Crystal & Symmetry & Case & Functional & Remark & Result \\
\hline
La$_{8}$P$_{3}$NS$_{3}$ & R$\bar{3}$m & - & PBEsol & - & density of states N(E) averaged over approximately E$_{F}$ ± 0.4 eV 0.612 states/eV per atom \\
BaY$_{2}$S$_{3}$(10$\bar{1}$0) surface & P$\bar{3}$m1 & 3.4 Å film & HSE06 & - & calculated bandgap 0.00 eV \\
Zr$_{5}$Mo(101) surface & P4/mmm & 6.4 Å film & PBEsol & - & work function 3.47 eV \\
Ba2UMnO6 & Fm-3m & neutral Mn-on-U antisite, 40-atom cell & PBEsol & - & mean outward displacement of first-shell atoms from the defect site -0.013 Å; maximum host-atom displacement 0.197 Å \\
Cu$_{2}$GeS$_{2}$Te$_{2}$Zn & Fmm2 & $\mathrm{Ga_{Ge}}$, 1/4 substitution & r2SCAN & - & density of states N(E) averaged over approximately E$_{F}$ ± 0.4 eV 0.168 states/eV per atom \\
CaCu$_{12}$ & C2/m & neutral copper vacancy defect (Vac$_\text{Cu}$) (site 1 of 3), 26-atom cell, Ca-rich & vdW-DF & doubtful: it includes the strain energy of another functional's geometry & formation enthalpy 0.58 eV \\
FePdNi$_{2}$N & P4/mmm & zinc at the iron position (Zn$_\text{Fe}$), 1 in 6 & HSE06 & - & density of states N(E) averaged over approximately E$_{F}$ ± 0.4 eV 0.229 states/eV per atom; degree of spin polarisation around E$_{F}$ -45.77 %; net spin magnetisation per cell 23.89 μ_B; largest local spin magnetic moment μ$_{spin}$ 3.237 μ_B \\
Ca2LaTaO6 & C2/m & (010) surface, 5.9 Å film & HSE06 & - & calculated minimum vertical band gap 3.934 eV \\
PtPd$_{9}$Sn$_{2}$ & P4/mmm & cadmium at the tin position (Cd$_\text{Sn}$), 1 in 4 & PET-OMat-S (machine-learned potential) & - & ΔE$_{sub}$ 0.93 eV \\
Cu$_{14}$ZnIn & P4/mmm & neutral copper vacancy defect (Vac$_\text{Cu}$) (site 5 of 5), 32-atom cell, from the pure elements & r²SCAN+rVV10 & - & formation enthalpy 1.03 eV \\
Ag$_{2}$CdSnS$_{3}$Se & Cm & - & HSE06 & - & mean nearest-neighbour (NN) distance of sulfur for a coordination number of 4 2.527 Å \\
Li$_{2}$NiCu$_{9}$ & P$\bar{3}$m1 & - & SevenNet-l3i5 (machine-learned potential) & - & G$_{H}$ 40.69 GPa; aggregate Young's modulus Y (VRH) 109.4 GPa; formation energy referenced to the Pm$\bar{3}$m phases of LiCu$_{3}$ and NiCu$_{3}$ -9.589 meV/atom; Poisson's ratio (Hill) 0.345; longitudinal sound speed in the polycrystalline material 4.742 km s⁻¹; transverse wave speed c$_{T}$ in a polycrystalline solid 2.309 km s⁻¹ \\
Ca$_{2}$Ag$_{5}$Zn$_{5}$ & Pmmm & neutral calcium vacancy defect (Vac$_\text{Ca}$) (next to 6 Ag and 12 Zn), 24-atom cell & r2SCAN & - & mean outward displacement of first-shell atoms from the defect site -0.017 Å; maximum host-atom displacement 0.144 Å \\
Bi2Se3O10 & C2/c & Pb substituting for Bi, 1 in 4 & B3PW91 & - & calculated maximum gap around the Fermi energy 3.555 eV; calculated E$_{LUMO}$ − E$_{HOMO}$ 1.787 eV; net spin magnetisation per cell 1 μ_B; largest local spin magnetic moment μ$_{spin}$ 0.305 μ_B \\
CaGe$_{2}$O$_{5}$ & P$\bar{1}$ & iridium at the germanium position (Ir$_\text{Ge}$) (site 3 of 3), 1 in 8 & AM05 & - & net spin magnetisation per cell 1 μ_B; largest local spin magnetic moment μ$_{spin}$ 0.567 μ_B \\
Ba$_{2}$SrFeO$_{6}$(100) surface & I4/m & 11.8 Å film & HSE06 & doubtful & calculated bandgap 0.30 eV \\